Relaxed structures from a DFT study of Al on Ga's site near the interface of amorphous Al2O3 on amorphous InGaZnO4

They can include metastable forms and reference structures, such as a clean host or a free molecule. Learned potentials proposed many of the starting structures, and made any amorphous part.

A periodic cell (Al53Ga19In20O158Zn20), relaxed in r2SCAN:
270
Lattice="11 0 0 0 11 0 0 0 25.6374" pbc="T T T"
Al 8.146 3.71 0.185
O 7.626 9.496 0.157
O 0.277 9.88 0.216
In 2.693 4.013 0.492
Zn 6.881 0.205 0.697
Zn 3.539 0.598 0.652
O 5.772 7.269 0.655
In 9.422 9.054 1.04
O 7.929 5.29 1.088
In 3.689 7.541 1.052
O 1.512 7.778 1.122
O 5.924 3.235 1.164
Ga 5.972 5.394 1.157
O 4.01 5.414 1.258
In 0.172 6.218 1.316
Zn 0.055 2.869 1.544
O 9.157 2.99 1.505
O 3.041 2.244 1.643
O 3.371 9.878 1.571
O 0.352 0.933 1.7
Zn 1.5 9.713 1.821
O 0.914 4.453 2.24
O 5.829 0.299 2.377
O 9.667 7.413 2.474
O 8.794 10.544 2.471
Ga 5.858 2.145 2.578
Zn 8.338 5.722 2.93
Ga 10.36 0.274 3.09
O 6.27 5.664 3.079
O 4.275 7.762 3.091
Ga 2.854 2.032 3.447
Zn 8.902 2.902 3.405
O 0.38 9.684 3.465
In 4.266 9.909 3.481
O 1.028 6.702 3.632
O 7.243 2.08 3.788
O 4.618 2.664 3.892
Zn 4.928 4.698 4.046
Ga 1.312 4.86 4.025
Ga 10.694 7.946 3.967
O 2.854 0.35 4.129
In 7.376 10.929 4.142
O 9.308 4.587 4.237
Zn 2.85 7.141 4.232
O 1.664 3.002 4.416
In 6.006 7.369 4.377
O 10.118 1.472 4.462
O 5.993 9.432 4.515
O 3.154 5.218 4.605
Zn 1.564 10.166 5.029
O 7.914 6.945 5.091
O 2.918 8.822 5.149
Ga 5.671 2.419 5.55
O 8.768 10.066 5.489
O 6.138 4.208 5.588
Zn 0.112 2.925 5.672
O 10.648 8.103 5.758
O 6.579 0.908 5.945
O 0.801 4.905 5.91
In 8.255 5.01 5.969
O 5.018 6.822 6.172
In 2.755 4.046 6.413
In 9.745 0.558 6.495
O 4.091 2.314 6.599
In 8.672 8.251 6.644
O 0.807 10.745 6.729
Zn 0.267 6.533 6.776
O 9.691 2.631 7.021
In 3.827 8.288 6.958
Zn 2.694 0.917 7.117
O 1.458 2.524 7.201
O 4.115 10.393 7.324
Zn 5.629 5.381 7.396
O 9.407 6.3 7.425
O 1.709 7.679 7.635
In 6.321 10.822 7.671
O 7.425 4.444 7.812
O 7.023 8.823 7.826
Ga 0.789 9.3 7.912
O 3.968 4.499 8.05
O 8.405 0.415 8.153
In 8.058 2.557 8.516
O 6.043 1.881 8.641
Ga 4.371 2.704 8.571
O 10.085 9.034 8.614
In 0.221 3.043 8.823
Zn 8.533 5.511 9.047
O 3.291 1.165 9.127
O 4.162 8.323 9.069
Ga 3.847 10.217 9.236
O 5.901 6.105 9.279
O 1.922 9.762 9.361
O 10.915 1.099 9.53
Zn 2.229 7.598 9.605
O 9.422 3.798 9.659
In 6.279 8.14 9.667
O 5.664 10.396 9.825
O 1.681 3.886 10.02
In 9.317 10.926 10.009
Zn 1.611 0.516 10.126
Ga 9.966 7.893 10.139
O 8.298 7.063 10.237
Ga 4.674 5.271 10.346
O 4.523 3.405 10.395
O 0.466 6.913 10.386
Zn 6.08 1.275 10.556
O 8.033 1.513 10.589
O 3.183 6.393 10.774
Ga 2.866 2.994 11.208
O 9.751 9.364 11.303
In 1.193 5.314 11.609
O 2.17 1.383 11.706
In 9.182 2.833 11.733
O 3.383 9.345 11.817
O 5.428 5.913 12.021
Zn 7.522 6.268 11.975
Ga 4.22 7.494 11.973
O 5.895 8.469 11.953
O 5.198 1.214 12.24
O 10.958 3.651 12.263
O 8.12 4.525 12.394
Zn 5.005 10.314 12.369
O 2.829 4.223 12.549
O 10.11 1.042 12.753
Ga 0.929 1.248 13.043
Ga 9.802 8.936 13.109
O 8.309 7.743 13.214
Ga 2.294 9.106 13.318
Zn 4.349 4.882 13.436
O 0.552 8.265 13.412
O 3.26 7.343 13.508
O 0.579 5.598 13.648
Ga 5.923 2.025 13.683
O 7.779 2.166 13.751
Ga 6.696 8.428 13.761
O 1.54 10.738 13.906
O 5.873 3.829 14.018
Al 0.067 3.973 14.053
Al 7.754 4.044 14.052
O 6.254 10.182 14.05
O 0.994 2.492 14.346
Al 0.659 6.974 14.649
O 9.506 9.928 14.607
In 9.31 1.061 14.783
O 9.444 3.767 14.837
O 7.481 5.571 15.022
O 3.133 9.227 15.103
O 5.746 7.599 15.213
O 4.138 5.688 15.346
Al 3.658 7.5 15.323
O 5.321 1.439 15.374
O 10.224 7.23 15.619
Al 1.964 10.433 15.642
O 1.989 6.766 15.744
Al 6.187 10.917 15.656
O 3.084 3.393 15.839
Al 5.843 5.679 15.816
Al 8.656 6.482 16.04
Al 1.423 2.507 16.09
O 0.678 4.251 16.099
Al 2.463 5.041 16.093
Al 9.851 8.969 16.08
O 7.827 0.296 16.213
O 2.266 0.986 16.319
O 8.199 8.239 16.348
Al 4.609 2.751 16.416
O 0.496 9.659 16.37
O 10.55 1.855 16.485
Al 9.839 3.563 16.665
O 5.762 4.092 16.771
O 5.541 9.741 16.787
Al 6.528 8.213 16.921
O 8.085 2.783 17.234
O 8.938 5.127 17.174
O 3.98 7.65 17.302
O 6.669 6.387 17.351
Al 7.304 4.303 17.606
O 2.752 10.152 17.715
Al 7.902 1.129 17.769
O 4.309 1.926 17.934
O 2.539 5.196 17.869
Al 4.212 9.299 17.852
O 1.555 2.566 18.079
Al 1.012 9.571 18.082
Al 2.654 1.037 18.156
Al 2.756 6.861 18.347
O 10.32 3.493 18.502
O 1.39 7.929 18.547
O 10.196 9.072 18.526
Al 10.887 1.772 18.631
Al 1.16 4.292 18.642
O 6.492 0.507 18.652
O 6.771 8.499 18.703
O 0.876 0.194 18.834
O 9.324 0.786 18.753
O 0.118 5.727 18.87
Al 7.226 6.782 19.124
Al 9.467 5.021 19.24
O 7.492 4.729 19.312
O 8.959 6.818 19.338
Al 10.712 7.415 19.251
Al 5.127 1.477 19.471
O 4.581 9.332 19.638
Al 9.488 10.268 19.637
Al 6.404 9.952 19.8
O 3.391 0.837 19.893
O 3.463 6.728 19.972
O 5.953 6.379 20.303
O 6.007 2.806 20.407
O 1.844 4.251 20.373
O 0.429 1.9 20.456
O 8.015 10.142 20.517
Al 0.953 0.187 20.723
Al 6.19 4.626 20.744
Al 4.867 7.745 20.741
O 2.038 9.742 20.825
O 5.645 0.345 20.921
O 9.798 4.663 20.962
O 0.151 7.451 20.969
Al 3.735 10.398 20.968
Al 2.965 5.449 21.079
O 10.44 10.328 21.076
Al 1.241 3.003 21.498
O 6.228 8.755 21.462
O 4.397 4.53 21.633
Al 6.626 1.711 21.741
Al 0.086 5.77 21.802
Al 1.674 8.152 21.756
O 3.634 8.325 21.969
Al 7.629 9.559 22.136
O 7.222 4.867 22.22
O 1.862 6.28 22.179
O 8.262 2.336 22.314
O 0.983 0.423 22.541
O 2.659 2.418 22.452
Al 8.901 4.204 22.469
O 0.428 3.978 22.696
O 3.859 10.929 22.756
Al 4.131 3.283 22.867
Al 10.616 10.18 22.861
O 9.831 5.983 23.041
O 9.08 9.018 23.002
O 7.142 0.101 23.076
O 5.561 2.232 23.082
Al 2.449 0.839 23.303
O 0.778 8.812 23.272
O 5.063 6.525 23.512
Al 6.556 5.711 23.645
Al 4.195 7.997 23.595
Al 5.377 10.939 23.7
Al 8.462 1.334 23.793
Al 9.303 7.42 23.803
O 9.95 0.426 24.157
O 7.597 7.098 24.19
O 5.433 9.198 24.188
O 9.251 3.805 24.318
Al 0.039 3.95 24.39
O 4.012 3.385 24.628
O 2.891 8.086 24.742
O 6.576 4.378 24.811
O 2.127 0.505 24.961
Al 5.715 2.697 24.998
Al 1.104 8.397 25.005
Al 6.603 8.237 25.134
O 5.213 0.832 25.242
O 7.539 1.925 25.2
O 0.534 2.521 25.273
O 0.993 5.122 25.317
O 10.307 7.581 25.287
Al 0.399 0.715 25.451

A periodic cell (Al53Ga19In20O158Zn20, charge +2), relaxed in HSE06:
270
Lattice="11 0 0 0 11 0 0 0 25.6374" pbc="T T T"
O 7.551 9.316 0.175
O 0.319 9.951 0.209
In 2.585 3.935 0.44
O 5.749 7.131 0.619
Zn 3.417 0.596 0.696
Zn 6.475 10.684 0.837
In 3.646 7.505 1.024
In 9.419 9.065 1.016
O 5.784 3.148 1.106
Ga 5.697 5.255 1.061
O 1.48 7.744 1.115
O 9.063 5.189 1.221
O 3.846 5.37 1.24
O 9.003 3.724 1.286
In 0.114 6.177 1.316
O 10.915 1.096 1.538
Zn 10.911 2.996 1.464
O 3.373 9.84 1.56
O 2.9 2.235 1.677
Zn 1.498 9.631 1.784
O 0.868 4.423 2.276
O 5.683 0.256 2.443
O 9.664 7.464 2.505
O 8.758 10.377 2.503
Ga 5.943 2.099 2.554
O 6.378 5.526 2.848
Ga 10.289 0.236 3.008
O 4.29 7.707 3.049
Zn 8.403 5.846 3.088
O 7.522 1.853 3.41
O 0.411 9.729 3.414
Ga 2.857 2.075 3.499
In 4.203 9.881 3.512
O 1.053 6.701 3.635
O 4.692 2.623 3.86
Ga 10.749 7.983 3.924
Zn 5.016 4.654 4.004
Ga 1.352 4.856 4.019
O 2.841 0.369 4.097
In 7.343 10.835 4.11
Zn 8.925 2.778 4.164
Zn 2.868 7.116 4.229
O 9.34 4.59 4.295
In 5.97 7.316 4.301
O 10.268 1.332 4.454
O 1.701 3.032 4.547
O 5.96 9.363 4.476
O 3.231 5.196 4.569
O 7.864 6.875 4.987
Zn 1.557 10.218 5.016
O 2.914 8.835 5.1
O 6.222 4.121 5.497
O 8.679 10.08 5.528
Ga 5.539 2.413 5.62
O 10.615 8.171 5.704
O 6.535 0.934 5.823
Zn 0.12 3.121 5.891
O 0.876 5.019 5.923
In 8.254 4.991 6.017
O 5.038 6.853 6.15
In 9.77 0.566 6.407
In 2.758 4.116 6.444
O 9.321 2.713 6.534
In 8.631 8.234 6.548
O 3.986 2.337 6.619
O 0.843 10.815 6.747
Zn 0.281 6.647 6.757
In 3.867 8.364 6.907
Zn 2.581 1.015 7.216
O 4.171 10.452 7.263
O 1.348 2.681 7.378
O 9.394 6.359 7.358
Zn 5.63 5.512 7.484
O 1.733 7.777 7.619
In 6.401 10.862 7.595
O 7.382 4.54 7.844
O 7.084 8.87 7.817
O 4.022 4.516 8.023
Ga 0.843 9.388 7.966
O 8.51 0.514 8.092
In 8.096 2.619 8.413
O 6.091 1.922 8.568
Ga 4.416 2.759 8.614
O 10.163 9.127 8.691
Zn 8.579 5.576 9.03
O 4.209 8.384 9.004
O 3.333 1.222 9.139
Ga 3.925 10.285 9.145
In 0.374 3.105 9.19
O 5.928 6.199 9.348
O 2.019 9.833 9.366
O 9.464 3.804 9.513
Zn 2.316 7.651 9.588
O 0.033 1.125 9.652
In 6.307 8.226 9.672
O 5.732 10.443 9.738
In 9.404 10.946 9.947
O 1.891 4.005 10.126
O 8.387 7.095 10.245
Ga 10.042 7.949 10.191
Zn 1.727 0.495 10.282
O 4.622 3.469 10.421
O 0.554 6.973 10.407
Zn 6.171 1.261 10.527
O 8.112 1.514 10.542
Ga 4.765 5.337 10.458
O 3.271 6.481 10.804
Ga 3.011 3.048 11.322
O 9.786 9.425 11.332
In 1.341 5.433 11.663
O 2.228 1.475 11.805
In 9.139 2.797 11.792
O 5.907 8.554 11.939
O 3.381 9.404 11.902
Zn 7.598 6.3 11.989
Ga 4.258 7.58 12.023
O 10.932 3.738 12.097
O 5.498 5.994 12.094
O 5.279 1.262 12.221
O 8.144 4.53 12.41
Zn 4.984 10.383 12.452
O 2.923 4.31 12.607
O 10.168 1.161 12.861
Ga 9.81 8.953 13.123
Ga 0.991 1.309 13.155
O 8.307 7.781 13.212
O 0.553 8.264 13.446
Ga 2.282 9.121 13.377
Zn 4.425 4.975 13.509
O 3.283 7.358 13.536
Ga 5.96 2.058 13.7
O 0.604 5.594 13.664
O 7.82 2.201 13.774
Ga 6.7 8.459 13.773
Al 10.981 3.992 13.861
O 5.912 3.851 14.042
O 1.519 10.761 13.964
Al 7.772 4.087 14.081
O 6.24 10.205 14.076
O 1.022 2.672 14.355
O 9.492 9.935 14.616
Al 0.651 6.966 14.679
In 9.301 1.054 14.833
O 9.489 3.876 14.839
O 7.48 5.591 15.062
O 3.105 9.232 15.133
O 5.761 7.627 15.229
O 5.323 1.463 15.37
O 4.16 5.713 15.397
Al 3.66 7.515 15.352
O 10.207 7.222 15.626
Al 1.942 10.431 15.707
Al 6.174 10.938 15.678
O 1.99 6.756 15.756
O 3.074 3.411 15.873
Al 5.855 5.69 15.87
Al 1.392 2.547 16.127
Al 2.497 5.059 16.142
Al 8.65 6.482 16.09
Al 9.835 8.959 16.071
O 7.812 0.297 16.234
O 2.221 1.011 16.317
O 10.531 1.885 16.423
Al 4.597 2.757 16.43
O 0.704 4.27 16.446
O 8.202 8.239 16.388
O 0.46 9.649 16.403
Al 9.856 3.582 16.689
O 5.758 4.09 16.804
O 5.536 9.764 16.811
Al 6.519 8.227 16.936
O 8.084 2.774 17.216
O 8.925 5.123 17.219
O 3.976 7.683 17.295
O 6.664 6.397 17.382
Al 7.306 4.275 17.629
O 2.708 10.155 17.691
Al 7.9 1.134 17.785
Al 4.188 9.327 17.845
O 4.277 1.889 17.919
O 2.604 5.229 17.899
O 1.522 2.523 18.127
Al 0.97 9.554 18.114
Al 2.61 1.028 18.155
Al 2.766 6.891 18.345
Al 1.132 4.314 18.487
O 10.263 3.467 18.562
O 1.38 7.92 18.584
O 10.186 9.051 18.58
O 6.488 0.521 18.683
Al 10.884 1.781 18.721
O 6.751 8.492 18.722
O 9.323 0.787 18.761
O 0.848 0.173 18.872
O 0.098 5.713 18.922
Al 7.214 6.782 19.138
O 7.461 4.679 19.343
Al 9.454 5.013 19.267
Al 10.694 7.402 19.291
Al 5.07 1.446 19.447
O 8.936 6.795 19.371
O 4.565 9.337 19.627
Al 9.483 10.273 19.649
Al 6.391 9.948 19.795
O 3.358 0.806 19.89
O 3.518 6.744 19.937
O 1.89 4.241 20.271
O 5.975 6.369 20.347
O 5.907 2.779 20.405
O 0.426 1.881 20.512
O 8 10.146 20.519
Al 0.948 0.166 20.748
Al 6.113 4.602 20.717
Al 4.872 7.749 20.712
O 2.024 9.716 20.845
O 5.582 0.305 20.928
O 9.719 4.708 21.045
Al 2.975 5.444 20.987
O 0.112 7.429 21.012
Al 3.716 10.369 20.974
O 10.423 10.332 21.093
Al 1.345 3.015 21.416
O 6.223 8.739 21.458
O 4.387 4.546 21.634
Al 6.502 1.661 21.696
Al 0.155 5.739 21.818
Al 1.66 8.131 21.752
O 3.657 8.324 21.961
O 1.934 6.306 22.102
Al 7.641 9.499 22.109
O 8.189 2.146 22.174
Al 8.737 3.894 22.242
O 7.133 4.708 22.241
O 2.713 2.384 22.411
O 0.984 0.379 22.572
O 0.603 4.029 22.597
O 3.832 10.893 22.791
Al 4.136 3.294 22.862
Al 10.62 10.152 22.856
O 9.095 8.987 22.975
O 5.558 2.226 23.107
O 7.083 10.985 23.106
Al 2.44 0.853 23.3
O 10.283 6.018 23.323
O 0.763 8.785 23.283
Al 6.617 5.712 23.605
O 5.133 6.528 23.578
Al 4.157 7.938 23.581
Al 8.365 1.179 23.701
Al 5.343 10.802 23.699
Al 9.435 7.426 23.791
O 9.202 3.839 23.986
O 9.885 0.393 24.114
O 7.704 7.045 24.102
Al 10.988 4.243 24.206
O 5.397 9.107 24.224
O 4.053 3.389 24.635
O 2.869 8.056 24.74
O 2.061 0.733 24.976
O 7.512 2.028 25.02
Al 5.635 2.495 25.017
Al 1.078 8.394 25.014
O 6.697 4.648 25.06
Al 6.577 8.058 25.052
O 0.285 2.685 25.174
O 5.191 0.7 25.261
O 1.035 5.153 25.328
O 10.286 7.667 25.34
Al 0.284 0.838 25.369
Al 8.142 3.654 25.365

A periodic cell (Al53Ga19In20O158Zn20), relaxed in HSE06:
270
Lattice="11 0 0 0 11 0 0 0 25.6374" pbc="T T T"
O 7.578 9.463 0.213
O 0.269 9.899 0.234
Al 8.304 3.74 0.258
In 2.581 3.937 0.488
O 5.704 7.183 0.64
Zn 6.913 0.224 0.658
Zn 3.553 0.531 0.668
O 8.976 5.267 0.999
In 9.406 9.066 1.044
Ga 5.694 5.296 1.062
In 10.934 6.114 1.119
In 3.577 7.499 1.063
O 1.385 7.688 1.105
O 5.839 3.223 1.169
O 3.84 5.383 1.281
O 3.063 2.196 1.631
O 9.031 2.732 1.558
Zn 10.942 2.889 1.596
O 3.337 9.792 1.577
O 0.359 0.965 1.719
Zn 1.463 9.608 1.824
O 0.902 4.462 2.171
O 5.795 0.281 2.311
O 9.646 7.499 2.498
O 8.8 10.551 2.479
Ga 5.804 2.1 2.56
O 6.387 5.561 2.85
Zn 8.437 5.739 2.851
Ga 10.368 0.274 3.085
O 4.295 7.688 3.071
Ga 2.841 2.007 3.429
Zn 8.843 2.844 3.478
O 0.399 9.7 3.477
In 4.266 9.867 3.461
O 1.071 6.705 3.7
O 7.162 2.034 3.804
O 4.598 2.653 3.877
Ga 10.733 7.943 3.936
Zn 4.998 4.666 3.972
Ga 1.349 4.861 3.951
O 2.889 0.331 4.115
In 7.38 10.901 4.135
O 9.278 4.544 4.229
Zn 2.887 7.102 4.27
In 6.02 7.324 4.285
O 1.639 2.996 4.356
O 6.025 9.382 4.397
O 10.105 1.449 4.473
O 3.211 5.165 4.553
O 7.881 6.915 5.038
Zn 1.597 10.156 5.028
O 2.97 8.82 5.124
Ga 5.696 2.398 5.504
O 6.168 4.199 5.518
O 8.745 10.071 5.509
Zn 0.127 2.951 5.668
O 10.619 8.104 5.727
O 6.567 0.872 5.94
O 0.852 4.905 5.872
In 8.241 5.012 5.935
O 5.043 6.833 6.117
In 2.785 4.032 6.364
In 9.766 0.54 6.489
O 4.132 2.318 6.582
In 8.654 8.23 6.58
Zn 0.28 6.54 6.712
O 0.818 10.733 6.721
In 3.867 8.296 6.933
O 9.732 2.598 7.033
Zn 2.736 0.937 7.113
O 1.489 2.536 7.186
O 4.15 10.392 7.296
Zn 5.63 5.397 7.381
O 9.399 6.304 7.366
O 1.727 7.699 7.613
In 6.37 10.823 7.675
O 7.434 4.439 7.772
O 7.058 8.82 7.816
Ga 0.818 9.313 7.926
O 3.984 4.494 7.993
O 8.437 0.427 8.155
In 8.086 2.564 8.507
Ga 4.409 2.721 8.556
O 6.081 1.897 8.655
O 10.132 9.062 8.655
In 0.244 3.021 8.812
Zn 8.561 5.515 9.004
O 4.197 8.329 9.027
O 3.333 1.17 9.113
Ga 3.885 10.224 9.189
O 5.912 6.112 9.276
O 1.976 9.774 9.354
O 10.968 1.097 9.555
O 9.438 3.794 9.633
Zn 2.252 7.595 9.581
In 6.293 8.139 9.645
O 5.697 10.388 9.788
O 1.658 3.905 10.021
In 9.367 10.93 9.991
Zn 1.671 0.517 10.148
O 8.326 7.057 10.226
Ga 9.984 7.91 10.155
O 4.508 3.442 10.37
Ga 4.699 5.299 10.375
O 0.485 6.931 10.405
Zn 6.138 1.244 10.557
O 8.09 1.505 10.594
O 3.219 6.434 10.771
Ga 2.861 3.033 11.191
O 9.743 9.377 11.317
In 1.187 5.331 11.614
O 2.179 1.426 11.723
In 9.194 2.847 11.74
O 3.382 9.366 11.867
O 5.443 5.937 12.034
Zn 7.545 6.272 11.975
Ga 4.223 7.523 11.992
O 5.893 8.489 11.959
O 5.259 1.22 12.244
O 10.941 3.701 12.269
O 8.115 4.519 12.406
Zn 4.993 10.334 12.42
O 2.841 4.27 12.518
O 10.134 1.096 12.803
Ga 0.955 1.276 13.076
Ga 9.793 8.94 13.117
O 8.298 7.757 13.219
Zn 4.353 4.904 13.446
O 0.544 8.282 13.442
Ga 2.288 9.116 13.352
O 3.271 7.358 13.53
Ga 5.939 2.04 13.702
O 0.599 5.617 13.661
O 7.789 2.186 13.791
Ga 6.686 8.437 13.77
O 1.544 10.757 13.934
O 5.875 3.842 14.032
Al 0.061 4.001 14.055
Al 7.758 4.059 14.069
O 6.246 10.185 14.083
O 1.022 2.549 14.349
O 9.49 9.938 14.608
Al 0.654 6.984 14.669
In 9.308 1.069 14.798
O 9.45 3.819 14.853
O 7.478 5.578 15.051
O 3.114 9.232 15.127
O 5.751 7.607 15.23
Al 3.651 7.508 15.342
O 5.321 1.452 15.384
O 4.136 5.701 15.364
O 10.207 7.238 15.623
Al 1.956 10.443 15.674
Al 6.189 10.932 15.681
Al 5.839 5.687 15.833
O 1.982 6.776 15.763
O 3.084 3.41 15.859
Al 1.415 2.533 16.099
O 0.678 4.273 16.133
Al 2.461 5.054 16.109
Al 8.643 6.494 16.07
Al 9.838 8.975 16.066
O 7.827 0.32 16.228
O 2.251 1.007 16.327
Al 4.607 2.763 16.426
O 8.197 8.25 16.378
O 0.472 9.668 16.387
O 10.538 1.878 16.464
Al 9.839 3.58 16.671
O 5.758 4.101 16.786
O 5.538 9.752 16.805
Al 6.517 8.218 16.938
O 8.938 5.145 17.208
O 8.087 2.811 17.252
O 3.968 7.668 17.305
O 6.665 6.391 17.368
Al 7.293 4.323 17.628
O 2.734 10.168 17.706
Al 7.907 1.156 17.781
O 4.306 1.937 17.941
O 2.53 5.218 17.879
Al 4.196 9.315 17.854
O 1.544 2.582 18.078
Al 0.989 9.587 18.096
Al 2.642 1.061 18.157
Al 2.738 6.883 18.343
O 10.326 3.517 18.508
Al 1.148 4.312 18.634
O 1.38 7.954 18.577
O 10.197 9.098 18.574
O 6.495 0.539 18.655
Al 10.894 1.795 18.653
O 6.731 8.494 18.721
O 0.875 0.208 18.843
O 9.332 0.816 18.758
O 0.119 5.757 18.896
Al 9.46 5.057 19.208
Al 7.206 6.784 19.151
O 7.466 4.751 19.335
O 8.944 6.841 19.329
Al 10.697 7.445 19.281
Al 5.129 1.516 19.479
O 4.552 9.355 19.639
Al 9.488 10.308 19.66
Al 6.383 9.97 19.796
O 3.347 0.895 19.894
O 3.467 6.744 19.952
O 1.863 4.251 20.354
O 5.958 6.394 20.362
O 0.45 1.915 20.455
O 6 2.808 20.462
O 7.998 10.173 20.506
Al 0.975 0.202 20.727
Al 4.85 7.769 20.742
Al 6.164 4.63 20.797
O 5.577 0.361 20.886
O 9.766 4.722 20.937
O 2.072 9.763 20.863
Al 3.759 10.481 20.946
O 0.11 7.482 21.008
Al 2.95 5.476 21.056
O 10.444 10.376 21.093
Al 1.29 3.005 21.482
O 6.2 8.795 21.458
O 4.377 4.573 21.637
Al 6.609 1.672 21.822
Al 0.054 5.785 21.798
Al 1.667 8.172 21.776
O 3.617 8.231 22.012
Al 7.595 9.624 22.133
O 1.821 6.274 22.154
O 8.277 2.357 22.267
O 7.196 4.854 22.312
Al 8.89 4.21 22.399
O 0.997 0.472 22.54
O 2.682 2.468 22.514
O 0.39 3.956 22.635
O 3.865 10.942 22.753
Al 4.146 3.369 22.915
Al 10.609 10.242 22.875
O 6.999 0.112 23.006
O 9.06 9.078 22.986
O 5.612 2.398 23.126
O 9.786 5.938 23.081
Al 2.466 0.857 23.308
O 0.767 8.857 23.274
O 5.047 6.439 23.623
Al 4.156 7.902 23.635
Al 6.595 5.746 23.728
Al 5.354 10.835 23.719
Al 9.282 7.462 23.751
Al 8.702 1.731 23.881
O 9.991 0.532 24.186
O 7.588 7.164 24.185
O 5.367 9.129 24.236
O 9.297 3.558 24.258
Al 0.093 3.92 24.334
O 4.073 3.479 24.681
O 2.836 8.042 24.761
O 2.144 0.522 24.964
Al 5.72 2.643 25.019
Al 1.047 8.386 25.005
O 6.75 4.601 25.119
O 5.205 0.809 25.211
O 7.511 2 25.186
O 1.011 5.119 25.206
O 10.268 7.659 25.215
Al 6.558 8.214 25.183
O 0.584 2.559 25.327
Al 0.437 0.733 25.498
